DFT results

We ran LDA on tetragonal Cu$_4$Nb in I4/m and found that its density of states within about 0.2 eV of the Fermi level is 0.658 states/eV per atom.
We ran r2SCAN on CdSiAs2 in P-4m2 and found that its density of states within about 0.2 eV of the Fermi level is 0.057 states/eV per atom, its shear modulus (Hill average) is 30.49 GPa, its Young's modulus (Hill average) is 79.41 GPa, its elastic constant C11 is 117.4 GPa, its elastic constant C12 is 26.74 GPa and its elastic constant C13 is 50.88 GPa.
We ran MACE-MPA-0+D3(BJ) (machine-learned potential) on rhombohedral ordered In$_{0.375}$Ga$_{0.625}$P$_{0.25}$As$_{0.75}$ in R3m and found that its elastic constant C44 is 24.08 GPa, its Poisson's ratio (Hill average) is 0.312, its Vickers hardness (empirical estimate) is 4.276 GPa, its longitudinal speed of sound in a polycrystal is 4.494 km/s, its transverse speed of sound in a polycrystal is 2.347 km/s and its elastic Debye temperature is 269.8 K.
When monoclinic Hg$_3$TeS$_2$ in C2 is calculated with PBEsol (remark: doubtful), the mean electronic relative permittivity is 11.51 and the long-wavelength refractive index (mean over directions) is 3.392.
We ran rVV10 on rhombohedral ZrOHI in R$\bar{3}$m and found that its hole mass (harmonic mean over directions) is 0.547 m_e, its shear modulus (Hill average) is 25.87 GPa, its Young's modulus (Hill average) is 66.80 GPa, its elastic constant C11 is 155.4 GPa and its elastic constant C12 is 50.34 GPa.
We ran PBEsol on monoclinic aluminium niobate (AlNbO$_4$) in P2/c (remark: without LO-TO splitting) and found that its highest zone-center phonon is 831 cm-1.
We ran PBEsol on rhombohedral ZnCd$_2$CaSe$_4$ in R3m and found that its hole mass (harmonic mean over directions) is 0.445 m_e.
When LiBSiS4 in I-4 is calculated with PET-OMAD-S (machine-learned potential) (remark: without LO-TO splitting), the highest zone-center phonon is 662 cm-1.
When Sn2Si3 in Cm (on the lattice of Ge2Si3) is calculated with r2SCAN (remark: without LO-TO splitting), the highest zone-center phonon is 593 cm-1.
When CoRh2Pt in I-4m2 (on the lattice of RuRh2Pt) is calculated with PBEsol, the calculated band gap is 0.00 eV.
When hexagonal ordered NdNiGe$_{0.5}$Si$_{0.5}$ in P$\bar{6}$m2 is calculated with PBEsol+U, the density of states within about 0.2 eV of the Fermi level is 0.979 states/eV per atom, the spin polarisation near the Fermi level is -11.22 % and the largest spin moment on one atom is 3.027 μB.
We ran HSE06 on monoclinic ordered Mg$_{1.5}$Zn$_{0.5}$SnO$_3$ in Pm and found that its calculated smallest direct gap is 2.881 eV.
We ran PBEsol on LiAgPb2I6 in R3 (at 6 GPa) (remark: without LO-TO splitting) and found that its highest zone-center phonon is 319 cm-1.
When monoclinic ScAsSe$_3$ in P2$_1$/m is calculated with PET-OMat-S (machine-learned potential), the volume is 25.2 Å³/atom.
When hexagonal delafossite CuScO$_2$ (under uniaxial strain of -2% in the [0001] direction) is calculated with PBEsol (remark: without LO-TO splitting), the highest zone-center phonon is 770 cm-1.
When tetragonal Sn$_4$PtIr in P4/mmm (under biaxial strain of +0.8% in the (001) plane) is calculated with r2SCAN, the volume is 22.2 Å³/atom.